Computed values

fluorinated wurtzite ZnO(10-10), with 11.9 F per nm², surface Zn atom (bonded to H, 2 F and 2 O; 0.9 Å below the adsorbate-free surface's top heavy atom) beside reacted B2H6 (rearranged), coverage 0.75 per nm²
functional: r²SCAN ΔSCF on r²SCAN+rVV10 geometries
remark: its lab check passed, but had no case like this; the surface is metastable, as it has a lower form; its calibration, in a metal, may not carry over; other products may be lower
Zn 2p3/2 core-level binding energy (CLBE, from the surface's pre-adsorption vacuum level, aligned to one measured peak): 1028.55 eV